Computed values

aqueous oxidation of the Si-Si bond of SiF-Si at a corner of a ten-atom cage cut from silicon and capped with H, as on a (111) face (a cluster model of silicon) by HO2⁻, reactants plus 3 explicit H2O, etchant conc. 1 M, multistep oxidative route; r2SCAN-D4/SMD//B3LYP-D4 (remark: this method missed its lab check; the change with temperature is unreliable); log10 of the Eyring rate per bond in s⁻¹ (80 °C, 1 mol/L of etchant): 3.7
aqueous reaction of HF with the Al-silicate model cluster [Al(OH)3-OSi(OH)3]⁻ to break the Al-O bond, 3 additional explicit water molecules, 1 M etchant, pathway in which the metal first binds the incoming group; LC-ωPBE-D3(BJ)/SMD//B3LYP-D4 (remark: this method missed its lab check; the change with temperature is unreliable; the metal has fewer neighbors than in many solids, so may react far more easily than its film; the metal may hold too few waters; ωB97M-V's barriers on metals are below measured ones; forms with a further bridge, which can be much lower, were left out); log10 of the Eyring rate per bond in s⁻¹ (80 °C, 1 mol/L of etchant): 3.0
Si–Si bond oxidation by H2O2 in the presence of HF in water (Si(OH)3-SiH3 cluster model of Si), 3 extra explicit H2O, preassociated etchant at 1 mol/L, multistep oxidation; r2SCAN-D4/SMD//B3LYP-D4 (remark: this method missed its lab check; the change with temperature is unreliable); log10 of the Eyring rate per bond in s⁻¹ (80 °C, 1 mol/L of preassociated etchant): 3.1
aqueous cleavage of the Ge-Ge bond of GeH2(GeH3)-GeH3 (a cluster model of germanium) by acid hydrolysis with H3O⁺, direct mechanism with no adduct intermediate, 3 additional explicit waters, etchant concentration 1 mol/L; r2SCAN-D4/SMD//B3LYP-D4 (remark: this method missed its lab check; the change with temperature is unreliable; ωB97M-V's barriers for Ge and SiGe are far above those from measured etch rates); log10 of the Eyring rate per bond in s⁻¹ (80 °C, 1 mol/L of etchant): -15.6; log10 of the Eyring rate per bond in s⁻¹ (160 °C, 1 mol/L of etchant): -12.0
neutral Ga–As bond hydrolysis in Ga(OH)2(H2O)–AsH2 (GaAs cluster model) in water, pure-water hydrolysis, 6 explicit water molecules added; PBE0-D3(BJ)/SMD//B3LYP-D4 (remark: this method missed its lab check; the change with temperature is unreliable; the metal has fewer neighbors than in many solids, so may react far more easily than its film; the metal may hold too few waters; ωB97M-V's barriers on metals are below measured ones); log10 of the Eyring rate per bond in s⁻¹ (80 °C, in pure water): 2.5; log10 of the Eyring rate per bond in s⁻¹ (160 °C, in pure water): 3.2
the aqueous cleavage of the Ti-O bond of TiF3-OTi(OH)3 (a cluster model of TiO2) by OH⁻, 3 further explicit waters, etchant at 1 mol/L, hydrolysis; r2SCAN-D4/SMD//B3LYP-D4 (remark: this method missed its lab check; the change with temperature is unreliable; the metal has fewer neighbors than in many solids, so may react far more easily than its film; the metal may hold too few waters; ωB97M-V's barriers on metals are below measured ones; forms with a further bridge, which can be much lower, were left out); log10 of the Eyring rate per bond in s⁻¹ (80 °C, 1 mol/L of etchant): 6.5
the aqueous cleavage of the Sc-O bond of Sc(OH)2(H2O)-OSc(OH)2(H2O) (a cluster model of Sc2O3) by acid hydrolysis with H3O⁺, 3 further explicit waters, etchant at 1 mol/L, hydrolysis; r2SCAN-D4/SMD//B3LYP-D4 (remark: this method missed its lab check; the change with temperature is unreliable; the metal has fewer neighbors than in many solids, so may react far more easily than its film; the metal may hold too few waters; ωB97M-V's barriers on metals are below measured ones; forms with a further bridge, which can be much lower, were left out); log10 of the Eyring rate per bond in s⁻¹ (80 °C, 1 mol/L of etchant): 4.4; log10 of the Eyring rate per bond in s⁻¹ (160 °C, 1 mol/L of etchant): 5.5
the aqueous cleavage of the Al-O bond of Al(OH)2(H2O)-OAl(OH)2(H2O) (a cluster model of Al2O3) by acetic acid, 3 further explicit waters, etchant at 1 mol/L, a path on which the metal first binds the new group; LC-ωPBE-D3(BJ)/SMD//B3LYP-D4 (remark: this method missed its lab check; the change with temperature is unreliable; the metal has fewer neighbors than in many solids, so may react far more easily than its film; the metal may hold too few waters; ωB97M-V's barriers on metals are below measured ones; forms with a further bridge, which can be much lower, were left out); log10 of the Eyring rate per bond in s⁻¹ (80 °C, 1 mol/L of etchant): 4.6
aqueous cleavage of the Si-O bond of Si(OH)-O at a corner of the cube Si8O12, whose other corners bear H (a cluster model of SiO2) by HF, 3 additional explicit H₂O, etchant at 1 mol L⁻¹, associative reaction path; r2SCAN-D4/SMD//B3LYP-D4 (remark: this method missed its lab check; the change with temperature is unreliable); log10 of the Eyring rate per bond in s⁻¹ (80 °C, 1 mol/L of etchant): 3.3
breaking of the Ge-S bond in a cluster model of GeS2, GeH2(OH)-SGeH3, on reaction with H3PO4 in the aqueous phase, direct mechanism with no adduct intermediate, 3 additional explicit waters, etchant concentration 1 mol/L; ωB97M-V/C-PCM//B3LYP-D4 (remark: this method missed its lab check; the change with temperature is unreliable); log10 of the Eyring rate per bond in s⁻¹ (80 °C, 1 mol/L of etchant): -1.0; log10 of the Eyring rate per bond in s⁻¹ (160 °C, 1 mol/L of etchant): -0.3
the aqueous cleavage of the Ge-O bond of Ge(OH)2F-OGe(OH)3 (a cluster model of GeO2) by acid hydrolysis with H3O⁺, 3 further explicit waters, etchant at 1 mol/L, associative path; ωB97M-V/C-PCM//B3LYP-D4 (remark: this method missed its lab check; the change with temperature is unreliable; probably too high, as the hydronium must stay beside the bond); log10 of the Eyring rate per bond in s⁻¹ (80 °C, 1 mol/L of etchant): 1.9; log10 of the Eyring rate per bond in s⁻¹ (160 °C, 1 mol/L of etchant): 1.7
the aqueous cleavage of the Si-Cl bond of Si(SiH3)3-Cl (a cluster model of silicon after a halogen's etch) by F⁻, 4 further explicit waters, etchant at 1 mol/L, associative path; ωB97M-V/C-PCM//B3LYP-D4 (remark: this method missed its lab check; the change with temperature is unreliable; rough, as its top isn't a saddle); log10 of the Eyring rate per bond in s⁻¹ (80 °C, 1 mol/L of etchant): 6.5